Computed values

r2SCAN meta-GGA predicts that tetragonal ordered ScP0.5As0.5 (space group P4/mmm, no. 123) has a lattice constant a of 3.818 Å and a unit-cell parameter c of 5.399 Å.